DFT results

thermal atomic layer deposition of Rh on the (111) face of rhodium from dicarbonyl(η5-ethylcyclopentadienyl)rhodium(I) and then H2 (doses: 10 Pa for 2 s then 100 Pa for 10 s, with 5 s purges) was studied in a mean-field microkinetic model on rev-vdW-DF2 (worse than guessing on published processes) (remark: this model missed its lab check; the model has no sink for the precursor's carbon, so any that stays limits growth; by-products leave only because the model's crowding weakens their binding; self-limited growth, with solid C favoured), where its net Rh gain per ALD cycle at a substrate temperature of 200 °C equals 0.62 atoms/nm² and its net Rh gain per ALD cycle at a substrate temperature of 300 °C equals 3.4 atoms/nm².